Calculated properties

Task: estimate the r2SCAN+rVV10 result for Ba2H2Te (No. 139).
Answer: total magnetic moment per atom 0.00 Bohr magnetons per atom

Q: What does DFT-r2SCAN give for TmAl2Ge2 (P63/mmc) (remark: 4f moments left out)?
A: The total magnetic moment per atom is 0.00 Bohr magnetons per atom.

Q: What does r2SCAN+rVV10 give for RbTaW2Se6 (No. 193)?
A: The total magnetic moment per atom is 0.00 Bohr magnetons per atom.

Q: What does DFT-HSE06 give for Ag3VO4 (C2/c)?
A: The total magnetic moment per atom is 0.00 Bohr magnetons per atom.

Task: estimate the DFT-r2SCAN result for orthorhombic perovskite barium hafnium sulfide.
Answer: total magnetic moment per atom 0.00 Bohr magnetons per atom

Task: estimate the DFT-r2SCAN result for CoNi5Ge3 (No. 193).
Answer: total magnetic moment per atom 0.15 Bohr magnetons per atom

Q: What does DFT-r2SCAN give for KTiW3Si8N16 (No. 38)?
A: The total magnetic moment per atom is 0.00 Bohr magnetons per atom.

Task: estimate the DFT-r2SCAN result for Ti3V3C5 (No. 8).
Answer: total magnetic moment per atom 0.00 Bohr magnetons per atom

Task: estimate the DFT-r2SCAN result for ScCu3As2 (P-3m1).
Answer: total magnetic moment per atom 0.00 Bohr magnetons per atom

Q: What does DFT-r2SCAN give for LaNi4Ir (Cmmm)?
A: The total magnetic moment per atom is 0.28 Bohr magnetons per atom.

Q: What does DFT-r2SCAN give for TiVMoN3 (P-6) (remark: the magnetic order is undecided)?
A: The total magnetic moment per atom is 0.00 Bohr magnetons per atom.

Q: What does DFT-r2SCAN give for Li7CuCl8 (Fm-3m)?
A: The total magnetic moment per atom is 0.00 Bohr magnetons per atom.

Task: estimate the DFT-r2SCAN result for cubic strontium titanium oxide.
Answer: total magnetic moment per atom 0.00 Bohr magnetons per atom

Q: What does DFT-r2SCAN give for YHfAu6 (No. 11)?
A: The total magnetic moment per atom is 0.00 Bohr magnetons per atom.

Q: What does r2SCAN+rVV10 give for mercuric tungstate (No. 15)?
A: The total magnetic moment per atom is 0.00 Bohr magnetons per atom.

Q: What does HSE06+D3 give for Pb2SeI2 (R-3m)?
A: The total magnetic moment per atom is 0.00 Bohr magnetons per atom.